Calculated properties

Q: What does PET-OMat-S (machine-learned potential) give for Mg1 Sc2 Se2 Te2 (P1)?
A: The shear modulus (Hill average) is 6.82 GPa, the Young's modulus (Hill average) is 18.19 GPa, the Poisson's ratio (Hill average) is 0.333, the longitudinal speed of sound in a polycrystal is 2.718 km/s, the transverse speed of sound in a polycrystal is 1.359 km/s and the elastic Debye temperature is 140.3 K.

Task: estimate the DFT-PBEsol result for Hf2 O8 Pb1 Sn1 (C2).
Answer: bulk modulus 190 GPa

Task: estimate the DFT-HSE06 result for C3 N1 Ti3 V1 (R3m).
Answer: calculated band gap 0.00 eV

Q: What does rVV10 give for Hf2 S3 (R-3m)?
A: The density of states within about 0.2 eV of the Fermi level is 0.294 states/eV per atom.

Task: estimate the HISS result for F4 Tl2 V1 (I4/mmm) (remark: doubtful).
Answer: calculated band gap 2.02 eV

Q: What does DFT-PBEsol give for Al1 Ca4 Zn1 (P4/mmm)?
A: The formation energy is -0.15 eV/atom.

Q: What does DFT-r2SCAN give for Cl4 La4 Se1 Te3 (Fmm2) (remark: doubtful: it includes the strain energy of another functional's geometry)?
A: The formation energy is -2.26 eV/atom.

Q: What does DFT-r2SCAN give for Mg3 O4 Zn1 (P-43m)?
A: The volume is 11.8 Å³/atom.